First-principles data

[LDA] Sc2InGaO6 (P-3m1, no. 164) (remark: doubtful: it includes the strain energy of another functional's geometry): formation energy per atom = -2.81 eV per atom
[r²SCAN+SOC] Rb2SnCd2Te4 (C2/m, no. 12): formation energy per atom = -0.76 eV per atom
[GGA-PBEsol] Ca2Cl3F (Pmn21): electron band mass = 0.90 mₑ
[HSE] CdPbO3 (R-3): cell volume per atom = 13.9 Å³/atom